- AlAu6Mg2 (P4_2/mnm, No. 136): r2SCAN meta-GGA absorption cross section per unit volume of a small sphere in water from 400 to 700 nm 18 μm²/μm³, absorption cross section per unit volume of a small sphere in water from 700 to 1350 nm 1.9 μm²/μm³
- Sc3ZrAl2 (P4/mmm): r2SCAN meta-GGA shortest Sc–Al bond length 2.94 Å, shortest Sc–Zr bond length 3.17 Å
- Ba2As3 (P21/c): r2SCAN+rVV10 shortest As–As distance 2.48 Å, shortest Ba–As bond length 3.23 Å
- Zn15Ni2Y2 (R-3m, No. 166): r2SCAN meta-GGA unscreened free-electron (Drude) plasma energy 3.89 eV, lowest bare plasma energy over all polarisations 3.44 eV, lowest plasmon energy ħω_pl 13.31 eV, quasi-static Q_LSPR (−ε_1/ε_2) at 633 nm 0.40, α_s (opaque sample) 34 %, visible transmittance T_vis at a film thickness of 10 nm 25 %
- ZrZnSr2S5 (Cmc2_1, No. 36): r2SCAN meta-GGA cell volume per atom 23 Å3/atom
- VZnP2O7 (P-1, No. 2): r2SCAN+U number of 2p electrons per oxygen atom in filled states 4.9, occupied O 2p band center relative to the valence band maximum -6.05 eV
- Chevrel-phase Mo6SrSe8: r2SCAN meta-GGA Fermi-level DOS projected onto Sr 4d orbitals (per eV per Sr atom) 0.11, Fermi-level DOS projected onto Mo 4d orbitals (per eV per Mo atom) 0.90, Fermi-level DOS projected onto Se 4p orbitals (per eV per Se atom) 0.33
- Li4Mn(BO3)2 (Pnnm): r2SCAN+U shifted to the HSE06 gap refractive index in the long-wavelength limit 1.64, high-frequency dielectric constant 2.70, RI at 589 nm 1.66, zero-frequency electronic birefringence Δn(0) 0.065, optical birefringence at 589 nm 0.068, Abbe number (ν_d) 58